Computed values

With HSE06 on r2SCAN+rVV10 geometries, we obtain for polar orthorhombic (Pca21) ZrO2 with Sm on 6.25% of the cation sites and compensating vacancies on 1.56% of the O sites (stress-free, one quasi-random Zr30Sm2O63 cell, lowest unconstrained path found for polarization reversal in 32 formula units) (remark: 4f levels left out) a calculated E_g (at the transition state) of 5.08 eV.

With optB88-vdW//r2SCAN+rVV10, we obtain for the reaction [C5H4N]* + Mo(cht)(CO)3 → [C5H4N]Mo(cht)(CO)2* + CO (Mo(cht)(CO)3 = tricarbonyl(cycloheptatriene)molybdenum) at a full inhibitor layer of pyridine (bound by pyridine → C5H4N* + ½ H2; 4.6 per nm²) on bare (110) face of molybdenum (A = 1.54 nm² per cell) (remark: not checked against measurements; a higher saddle may lie on the way; from a constrained structure, not a true saddle) an E_TS − E(separated reactants) of 4.19 eV and a transition-state energy relative to the adsorbed state of 4.93 eV.

With DFT-r2SCAN, we obtain for vacancy-assisted diffusion of substitutional copper on beryllium sites in wurtzite BeO (path: the lowest for long-range travel within one plane, charge -2) (remark: a rival form or path lies close; not checked against measurements) an activation volume for migration (positive when the barrier increases with pressure) of 0.1 Å³.

With DFT-r2SCAN, we obtain for an O atom (bonded to 2 In and 1 Ga; to 1 In, 1 Ga and 1 Zn without the defect; 3.09 Å from the defect) at interstitial H (charge -1; as a hydroxyl; nearest metals Zn at 2.5 Å, In at 2.7 Å, In at 2.8 Å, Ga at 2.9 Å and Zn at 2.9 Å) in amorphous mixed oxide of indium, gallium and zinc in the atomic proportions 2:2:1 (remark: such values missed their lab check; a learned potential made the glass; it may ionize in a larger cell; metals trap two of the electrons, and in HSE06 such forms are almost never as stable as charge +1; includes a lasting rearrangement of the glass; the sign means little, as η is near 1) a ¹⁷O NMR quadrupolar coupling parameter C_Q of -3.26 MHz and a η (EFG) of 0.95.

With transition-state theory on r2SCAN+rVV10, we obtain for one Xe atom in hydrogenated amorphous silicon nitride (SiN:H) with 20% H (modelled as Si44N62H26) (at one cell's bottleneck, in a ring of 9 Si and 9 N atoms, centred 1.68 Å from the nearest atom of the undisturbed glass, closest contact Xe to H 2.42 Å) (remark: not checked against measurements; the glass is a bond-switching model; uncertain by an order of magnitude or more; a real film may be far more permeable) a log10 of that cell's dilute-gas permeability in mol/(m s Pa) at 25 °C of -69.3, a log10 of that cell's dilute-gas permeability in mol/(m s Pa) at 200 °C of -49.1 and a log10 of that cell's dilute-gas permeability in mol/(m s Pa) at 400 °C of -38.9.

With ωB97M-V without VV10//ωB97X-D3(BJ), we obtain for gaseous AlCl(SH) (name: chloro(sulfanyl)aluminium) (remark: not checked against measurements) a mean static electronic polarisability of 10.5 Å³.

Calculations on a Zn atom (bonded to 4 O at 1.92 to 2.01 Å) in a-InZnO (In:Zn = 1:3) (quenched structure 3, no defects) with HSE06 on r2SCAN geometries (remark: such values missed their lab check; a learned potential made the glass; the sign means little, as η is near 1) yield a nuclear quadrupole coupling constant C_Q of ⁶⁷Zn of 14.1 MHz.

With CCSD(T)//ωB97X-D3(BJ), we obtain for the gas-phase dissociative electron attachment e⁻ + SiHMe(OEt)2 → SiH(OEt)2 + CH3⁻ (remark: not checked against measurements) a thermodynamic threshold (T = 0 K) of 4.00 eV.

With HSE06 on r2SCAN geometries, we obtain for Si-doped InGaZnO4 (R3m, 25% of Ga sites substituted, 3.1×10²¹ cm⁻³) (crystalline, separate Ga and Zn layers, periodic dopants (q = 0), undoped r2SCAN cell, w/o SOC) (remark: not checked against measurements; the Fermi level is uncertain) a Fermi energy measured from the bottom of the conduction band of 2.002 eV.

With transition-state theory on rev-vdW-DF2//r2SCAN+rVV10, we obtain for the reaction N-SiH2I* + NH3 → N-SiH2(NH2)* + HI (co-reactant's ligand exchange; following N-H* + SiH2I2 → N-SiH2I* + HI; the grafted Si is bonded to one NH of the surface) on (0001) surface of β-Si3N4 covered by 6.0 NH2 and 6.0 NH per nm² (A = 1.50 nm² per surface cell) (remark: r2SCAN+rVV10 missed its lab check on barriers; the products lie above the transition state) a lg(k/s⁻¹), adsorbed state → TS, at 300 °C of 7.5 and a lg(k/s⁻¹), adsorbed state → TS, at 400 °C of 8.1.

With DFT-HSE06, we obtain for V_O near the a-Al2O3/a-InGa3Zn2O8 interface (1.2 Å into the amorphous Al2O3 from interface 1, total charge 0, reaction: the O vacancy + H2 → 2 H on its cations) (remark: one path at one site in one model; not checked against measurements) an IS energy referenced to the separated reactants, neutral site and gas-phase H2 of 0.77 eV and a transition-state energy relative to the isolated neutral site and gas-phase H2 of 1.29 eV.

With DFT-HSE06, we obtain for a Ge dangling bond (backed by two Ge and one O) with B in place of the Ge near the interface of Al2O3 on Ge(001) (0.8 Å into the Ge from interface 1, the upper (001) face of Ge against Al2O3) (remark: one site in one model; shallow levels aren't counted; the defect moves or rebonds away from this site) an equilibrium charge state at E_F = E_VBM of Ge of 0.00 e and a stable defect charge at the n-type limit of the Ge gap (E_F = E_CBM) of -2 e.

Calculations on the gas-phase ion-pair formation e⁻ + ZrH(NHMe)3 → Zr(NHMe)3⁺ + H⁻ + e⁻ with r2SCAN-D4//ωB97X-D3(BJ) (remark: not checked against measurements) yield a thermodynamic threshold (T = 0 K) of 7.73 eV.

With PBEsol ΔSCF on HSE06 geometries, we obtain for an O atom (bonded to 1 Si at 1.66 Å and 2 Hf at 2.16 to 2.35 Å; 3.1 Å from the defect's centre; 0.4 Å into the monoclinic HfO2 from the interface) at an O vacancy (charge +2; 1.8 Å into the monoclinic HfO2 from the interface) in a stack of monoclinic HfO2(001) on amorphous SiO2 (remark: atoms' shifts narrowly missed their lab check; one small model of the interface; atoms move off their sites) an O 1s core-level shift relative to the mean binding energy inside the defect-free monoclinic HfO2 of 1.40 eV, an O 1s binding energy shift due to initial-state effects, taking as reference the mean line inside the defect-free monoclinic HfO2 layer of 0.85 eV and a final-state contribution to the O 1s core-level shift relative to the average line inside defect-free monoclinic HfO2 of 0.55 eV.

With rev-vdW-DF2 on r2SCAN+rVV10 geometries, we obtain for one W atom on free-standing monolayer 1H-MoS2 with one S vacancy in the upper face (remark: not checked against measurements; from below, a trap on the path costs more to leave; assumes that the spin changes freely) an energy barrier for penetration through the sheet from above, measured from the landing site of 2.95 eV and a penetration barrier from below, relative to the landing site of 2.51 eV.

Calculations on the Si + Sb system (two neutral atoms in free space) (lowest electronic state found, head-on collision, vs. center-of-mass energy) with scalar-relativistic LDA (remark: not checked against measurements; the basis may hold a barely bound electron too tightly) yield a r_min(E = 3000 eV) of 0.3727 angstrom.

With HSE06 on r2SCAN geometries, we obtain for the coherent (111) twin boundary in cubic Si [Fd-3m, cubic] (n-type, carrier concentration 2×10²⁰ cm⁻³) (remark: not checked against measurements; the cell has little or no gap) a fault energy per unit area of 21.9 mJ/m².

With DFT-r2SCAN, we obtain for an O atom (bonded to 4 Zn; 3.55 Å from the defect) at interstitial H (charge -1; as a hydroxyl; nearest metals Zn at 2.5 Å, Zn at 2.6 Å, In at 2.6 Å, In at 2.8 Å and Ga at 2.9 Å) in amorphous InGaZnO4 (remark: such values missed their lab check; a learned potential made the glass; metals trap two of the electrons, and in HSE06 such forms are almost never as stable as charge +1; includes a lasting rearrangement of the glass) a ¹⁷O NMR quadrupolar coupling parameter C_Q of 2.62 MHz and a η (EFG) of 0.56.

With rev-vdW-DF2//r2SCAN+rVV10, we obtain for the etch step (*O)Si(OH)3 + HF(g) → *OH + SiF(OH)3(g) (HF breaking the last Si-O back bond; once the site has reacted with 1 H2O) on α-quartz SiO2(0001) with 9.7 geminal silanols per nm² (1.44 nm² cell) (remark: not checked against measurements) an E_ads of the reactant (negative if bound) of -0.29 eV, an energy of reaction for infinitely separated reactants and products of 0.37 eV, an energy of the adsorbed products relative to the separated reactants of -0.79 eV and an energy required to desorb the volatile reaction product of 1.16 eV.

Calculations on the gas-phase reaction Al(CH3CH(CH2)CH3)2Br → Al(CH3CH(CH2)CH3)(CH3)Br + CH3CHCH2 with optB88-vdW//PBE0-D3(BJ) (remark: not checked against measurements) yield a reaction enthalpy Δ_rH at T = 298 K of 73.0 kJ/mol.

Calculations on a full inhibitor layer of methoxytrimethylsilane (bound by SiMe3(OMe) + H* → SiC3H9* + CH4O) on a-HfO2 with an OH site density of 6.7 sites/nm² (1.19 nm² surface unit cell, packing density 2.5 molecules/nm²) with r2SCAN+rVV10 (remark: one patch of a glass that a learned potential made) yield an average Si-O bond length to the surface of 1.66 angstrom, a mean charge of a molecule's largest adsorbed fragment from Bader analysis of 0.84 e and a difference in cell dipole moment, inhibited minus uninhibited surface (positive if its positive end points outward) of 0.15 e Å.

With ωB97M-V/SMD//B3LYP-D4 with 12 explicit outer waters, we obtain for [In(SO4)(OH)(H2O)4] dissolved in water (octahedral, singlet, ligand bound by 1 sulfuryl O; ligand, in any protonation state: sulfate) a total IAO charge on the outer water molecules of 0.21 e.

With optB88-vdW on rev-vdW-DF2 geometries, we obtain for an ordered monolayer of the thiol C11H24OS (R-SH → RS* + ½ H2, R = 11-hydroxyundecyl) on Co(0001) (clean surface) (3.81 molecules/nm², 1 per cell) (remark: not checked against measurements; uncertain by about 0.2 μB) a spin moment change Δm_s of the FM slab on coating of -0.5 μB per molecule.

Calculations on HCl-adsorbed anatase TiO2(101) (3.4 HCl/nm², initially bare) (surface area of 1.16 nm² per cell) with r2SCAN+rVV10 yield a mean Bader charge of added H bonded to 1 O of 0.63 e and a mean H-O bond length for added H bonded to 1 O of 0.966 angstrom.

Calculations on the elementary step *AlH(Me-amd) → *AlH + *Me-amd on Rh(111) (Me-amd: N,N'-dimethylacetamidinate) with harmonic transition-state theory on optB88-vdW//rev-vdW-DF2 (remark: the same calculation in rev-vdW-DF2 missed its lab check on barriers; DFT didn't follow the whole path) yield a log10 of the forward rate coefficient in s⁻¹ at 200 °C of 2.7, a log10 of the forward rate coefficient in s⁻¹ at 300 °C of 4.1, a log10 of the forward rate coefficient in s⁻¹ at 400 °C of 5.1 and a log10 k_b (s⁻¹ per site, unit coverages) at 300 °C of 11.6.

Calculations on the SiI3 + Cl⁺ + 2e⁻ channel in the electron ionization of gas-phase SiClI3 with ωB97M-V//ωB97X-D3(BJ) (remark: not checked against measurements) yield a thermodynamic threshold (T = 0 K) of 17.34 eV.

Calculations on a Ga atom (neighbours O at 1.84, 1.86, 1.87 and 1.88 Å; nearest metal Ga at 3.09 Å; 3.85 Å from the defect) at an O vacancy (charge +1; the missing O was bonded to 3 Ga; nearest metals Ga at 1.7 Å, Ga at 2.7 Å, Ga at 2.7 Å, Ga at 3.2 Å and Ga at 3.3 Å) in a-InGaO (In:Ga = 1:5) with LAK on r2SCAN geometries (remark: not checked against measurements; a learned potential made the glass; the isotropic part lacks core polarization; this form is never the stable one in HSE06) yield an isotropic hyperfine parameter for ⁶⁹Ga of 34.4 MHz, a ⁶⁹Ga principal HFCC (smallest in magnitude) of 33.2 MHz, a principal ⁶⁹Ga HFCC (middle in magnitude) of 34.0 MHz and a principal value of A(⁶⁹Ga) with the largest magnitude of 36.1 MHz.

Calculations on the reaction O-H* + O-Hf(C5H5)(NMe2)2* → (O)2Hf(C5H5)(NMe2)* + HNMe2 (later ligand exchange; following O-H* + HfCp(NMe2)3 → O-Hf(C5H5)(NMe2)2* + HNMe2; the grafted Hf is bonded to two O and one OH of the surface) on hydroxylated monoclinic ZrO2(001), with 7.5 bridging OH per nm² (1.07 nm² cell) with rev-vdW-DF2//r2SCAN+rVV10 (remark: not checked against measurements) yield a reaction energy ΔE_r to the isolated products of 0.72 eV, an energy of reaction to the separated products, best of the sites examined of -0.07 eV, a surface reaction energy excluding product desorption of -0.08 eV and an E_des (product) of 0.79 eV.

With ωB97M-V//ωB97X-D3(BJ), we obtain for gaseous CFI3 (name: fluorotriiodomethane) an energy of the optimised, rearranged cation relative to the vertically ionised molecule of -0.23 eV and an anion energy change on optimisation from the neutral molecule's geometry of -0.68 eV.

Calculations on CHNH* → CH* + NH* on Al/Co-terminated CoAl(110) with rev-vdW-DF2 yield a length of the breaking C-N bond in the transition state of 1.87 angstrom, an absolute value of the transition-state imaginary frequency, frozen slab of 476 cm-1, a net Bader charge of the adsorbate at the transition state of -1.64 e and a ZPVE correction to the forward barrier height of -0.08 eV.

Calculations on layered hexagonal (held flat) GaN with Sc on 50% of the cation sites (clamped to the wurtzite phase's (0001) plane at 0% biaxial strain, one quasi-random Ga24Sc24N48 cell) with r2SCAN+rVV10 (remark: not checked against measurements) yield an a-axis lattice constant of 3.383 angstrom and a lattice constant c of 4.701 angstrom.

Calculations on Si3Ge (P-4m2) doped to a level of 1.9×10²⁰/cm³ by replacing 1.56% of its Ge with P (non-SOC calculation, ordered alloy host at its undoped r2SCAN lattice constants, periodic neutral impurity array) with DFT-r2SCAN (remark: not checked against measurements; the sampled k-points may miss some valleys) yield a Fermi level referenced to the CBM in the charged, jellium-compensated undoped cell with as many conduction electrons of 0.225 eV.